DFT results

We ran r²SCAN on PtRh$_{2}$O$_{4}$ (Pmmn) and found that its calculated bandgap is 0.0 eV.
We ran r²SCAN on Ba$_{2}$ThHfO$_{6}$ (C2/m) and found that its calculated bandgap is 4.7 eV.
When Mg5S4F2 (P-4m2) is calculated with GGA-PBE, the calculated bandgap is 3.4 eV.
We ran DD-r2SCANH with spin-orbit coupling on Ag$_{2}$ZrCl$_{6}$ (P$\bar{3}$1c) and found that its calculated bandgap is 4.4 eV.
We ran r²SCAN on LiScZrO$_{4}$ (Pmc2$_{1}$) and found that its calculated bandgap is 4.7 eV.
When Be$_{4}$Si$_{2}$O$_{7}$(OH)$_{2}$ (Cmc2$_{1}$) (start: r²SCAN) is calculated with GW (G₀W₀@r2SCAN), the calculated bandgap is 9.7 eV.
When BiHgAuS3 (Cc) is calculated with HSE, the calculated bandgap is 2.1 eV.
When PdTeS (Pc) is calculated with HSE, the calculated bandgap is 0.9 eV.
When Hf$_{4}$WN$_{4}$ (P4/nmm) (NM calculation) is calculated with r²SCAN, the calculated bandgap is 0.0 eV.
When Ca$_{2}$YInS$_{4}$ (C2/m) is calculated with HSEsol, the calculated bandgap is 1.2 eV.
We ran HSE on Ba$_{2}$YbWO$_{6}$ (Fm$\bar{3}$m) and found that its calculated bandgap is 0.7 eV.
We ran HSE on Ni$_{3}$Cr$_{2}$S$_{6}$ (P$\bar{3}$1m) and found that its calculated bandgap is 1.4 eV.
When Ba$_{3}$ScSe$_{4}$Cl (I4/mcm) is calculated with GGA-PBE, the calculated bandgap is 2.2 eV.
When Rb$_{2}$K$_{4}$S$_{3}$ (Ama2) is calculated with HSE, the calculated bandgap is 3.0 eV.
We ran HSE on Bi$_{2}$Ge$_{3}$Te$_{6}$ (R$\bar{3}$m) and found that its calculated bandgap is 0.9 eV. Measurements on it find a band gap of 0.24 eV (0 K).
When Li2HgGeSe4 (Pmn21) is calculated with HSE, the calculated bandgap is 2.0 eV. Experimentally, it has a band gap of 2.27 eV (orthorhombic).